compound  symmetry  theory  result  expt.
wurtzite cadmium(II) sulfide  -  r2SCAN+rVV10  single-crystal elastic constant C11 85.3 GPa; single-crystal elastic constant C12 55.2 GPa; single-crystal elastic constant C13 47.9 GPa; single-crystal elastic constant C33 93.8 GPa; single-crystal elastic constant C44 13.9 GPa  C11 84.31 GPa (wurtzite, single crystal, 300 K, adiabatic), C12 58.1 GPa (hexagonal, single crystal), C13 46.4 GPa (hexagonal (6mm), single crystal), C33 93.8 GPa (hexagonal, class 6mm), C44 14.9 GPa (hexagonal, single crystal, constant electric field)
Br4CoHg  P-42c, No. 112  r2SCAN+U+rVV10  EFG tensor eigenvalue V_zz for Co -1.26 ×10²¹ V/m²; electric field gradient asymmetry η at the cobalt nucleus 0.31; magnitude of e²qQ/h at the Co site 12.8 MHz; Co NQR frequency ν_NQR (highest line) 2.72 MHz; EFG tensor eigenvalue V_zz for Br -27.7 ×10²¹ V/m²; electric field gradient asymmetry η at the bromine nucleus 0.77  -
CFe2MnSn  C2/m, No. 12  DFT-r2SCAN  bulk elastic modulus 130 GPa  -
Ni2Sc3Si3  Cmcm, No. 63  DFT-r2SCAN  bare Drude plasma energy 2.62 eV; lowest unscreened intraband plasma energy over electric-field directions 2.01 eV; lowest plasmon excitation energy 16.95 eV; opaque-surface solar absorptance α_sol 49 %; daylight transmission at 10 nm thickness 28 %; spectral width of the indefinite-permittivity range 0.00 eV  -
Au2La2Sb  P4/mbm, No. 127  r2SCAN+rVV10  plasma frequency ω_p 3.41 eV; √⟨v_F²⟩ 5.18 ×10⁵ m/s; ρ_0λ product 23.2 ×10⁻¹⁶ Ω m²; minimum plasma energy ħω_p 3.25 eV; ħω_p (max) 3.72 eV; electrical resistivity times electron mean free path (ρ·λ) for transport along the best axis 18.9 ×10⁻¹⁶ Ω m²  -
AlGaS4Zn  I-4, No. 82  DFT-HSE06  calculated minimum direct band gap 4.08 eV; calculated band gap with SOC 4.06 eV  -
Ta3Nb4  I4/mmm  DFT-r2SCAN  average Bader volume of Ta 18.9 Å^3; average Bader volume of Nb 17.4 Å^3  -
B2KO6RaY  R3m, No. 160  DFT-r2SCAN  calculated band gap E_g 4.55 eV  -
Cl2CoCu3H6O6  P21, No. 4  r2SCAN+U  ΔE_f -1.04 eV atom⁻¹  -
Nb4WGe3  I4/mcm  DFT-r2SCAN  Fermi-level DOS projected onto Nb 4d orbitals (per eV per Nb atom) 0.82; Fermi-level DOS projected onto W 5d orbitals (per eV per W atom) 0.74; Fermi-level DOS projected onto Ge 4s orbitals (per eV per Ge atom) 0.014; Fermi-level DOS projected onto Ge 4p orbitals (per eV per Ge atom) 0.13  -
Al2Ta2Ti5  C2/m, No. 12  DFT-r2SCAN  bulk elastic modulus 130 GPa  -
CsCdMnCl6  C2  r2SCAN+U+rVV10  electron band mass 8.50 m_e  -
Ge2Nb5Sb  I4/mcm, No. 140  DFT-r2SCAN  shear modulus 96.0 GPa; modulus of elasticity 245 GPa; Poisson's ratio 0.28; crystal density 8.63 g/cm^3; bulk modulus under hydrostatic loading 183 GPa; universal anisotropic index 0.05  -
CdBe4Te5  I-4m2  r2SCAN+rVV10  electron band mass 0.43 m_e  -
K2BaTa2O7  I4/mmm  DFT-r2SCAN  electron density-of-states effective mass 1.2 m_e; CB effective density of states at 300 K 3.2e+19 cm^-3; gap to the next-higher conduction band 0.07 eV; effective hole mass 3.7 m_e; m_dh* 5.5 m_e; N_v at 300 K 3.2e+20 cm^-3  -
Fe2NiSi  I4/mmm, No. 139  DFT-r2SCAN  3d orbital population per Fe atom (occupied states) 6.8; mean energy of the filled iron 3d states measured from the Fermi level -2.80 eV; 3d orbital population per Ni atom (occupied states) 8.9; mean energy of the filled nickel 3d states measured from the Fermi level -2.35 eV; 3p orbital population per Si atom (occupied states) 3.2; mean energy of the filled silicon 3p states measured from the Fermi level -4.77 eV  -
CuRh2Sb  I4/mmm, No. 139  DFT-r2SCAN  EFG tensor eigenvalue V_zz for Sb -5.93 ×10²¹ V/m²; electric field gradient asymmetry η at the antimony nucleus 0.00; magnitude of e²qQ/h at the Sb site 77.9 MHz; Sb NQR frequency ν_NQR (highest line) 23.4 MHz  -
Tl4PoBr2  I-42d  r2SCAN+rVV10  NN Tl–Br separation 3.27 Å; NN Tl–Po separation 3.34 Å  -
Ga9Ni2Y3  Immm, No. 71  DFT-r2SCAN  average Bader volume of Y 15.7 Å^3; average Bader volume of Ni 15.4 Å^3; average Bader volume of Ga 18.4 Å^3  -
Cr3S2Se2  C2/m, No. 12  DFT-r2SCAN  V/N 18.4 Å^3/atom  -
Br9Cs3Pu2Rb  C2/m, No. 12  r2SCAN+U  magnetic moment on the plutonium atom 5.16 Bohr magnetons  -
Th4CmO10  I4/mmm  DFT-r2SCAN  total magnetic moment 0.00 μB per formula unit  -
Cl6NaRb2Zr  Fm-3m, No. 225  r2SCAN+rVV10  electron band mass 2.50 m_e  -
silver hexachloroplatinate(IV)  R-3, No. 148  r2SCAN+rVV10  electron mass m* in the basal (ab) plane 2.6 m_e; electron mass parallel to the c-axis 1.5 m_e  -
MoPd4  I4/m, No. 87  DFT-r2SCAN  ρ × λ (worst axis) 10.9 ×10⁻¹⁶ Ω m²  -
GaS3Se4Y8  R-3m, No. 166  DFT-r2SCAN  bare Drude plasma energy 3.13 eV; lowest unscreened intraband plasma energy over electric-field directions 2.50 eV; lowest plasmon excitation energy 16.94 eV; quasi-static Q_LSPR (−ε_1/ε_2) at 633 nm 0.37; opaque-surface solar absorptance α_sol 49 %; daylight transmission at 10 nm thickness 59 %  -
AuBaLaS2Se  Cmcm, No. 63  r2SCAN+rVV10  average Bader volume of Ba 26.9 Å^3; average Bader volume of La 20.7 Å^3; average Bader volume of Au 23.2 Å^3; average Bader volume of Se 29.5 Å^3; average Bader volume of S 30.5 Å^3  -
Pd8Sb2Sc  C2/m, No. 12  DFT-r2SCAN  bare Drude plasma energy 3.24 eV; lowest unscreened intraband plasma energy over electric-field directions 2.69 eV; quasi-static Q_LSPR (−ε_1/ε_2) at 633 nm 0.05; opaque-surface solar absorptance α_sol 41 %; daylight transmission at 10 nm thickness 24 %; spectral width of the indefinite-permittivity range 0.00 eV  -
Cl4F2K2W  C2/m, No. 12  r2SCAN+U+rVV10  electron density-of-states effective mass 14 m_e; CB effective density of states at 300 K 1.4e+21 cm^-3; energy separation to the next conduction band of the same spin 0.96 eV; effective hole mass 8.8 m_e; m_dh* 7.7 m_e; N_v at 300 K 5.4e+20 cm^-3  -
Mn3NiO8  R-3m, No. 166  DFT-HSE06  calculated minimum direct band gap 2.68 eV  -
AsNNiPu  P4/nmm, No. 129  DFT-r2SCAN  modulus of the Pu atomic spin moment with SO coupling 3.56 Bohr magnetons; modulus of the N atomic spin moment with SO coupling 0.30 Bohr magnetons  -
Rh8Ta  I4/mmm, No. 139  DFT-r2SCAN  ρ × λ (worst axis) 8.67 ×10⁻¹⁶ Ω m²  -